DFT results

aqueous species Bi(C2H8N2)(H2O)5³⁺, pentagonal bipyramidal, singlet, ligand bound by 2 amine N; ligand, in any protonation state: ethylenediamine
functional: B3LYP-D4/C-PCM with 12 explicit outer waters
mean bismuth–amine nitrogen bond length: 2.420 angstrom
average bismuth–water bond length: 2.593 angstrom
number of solute–H···OH₂ hydrogen bonds to the outer waters: 12
number of H-bonds accepted by the solute from the outer waters: 4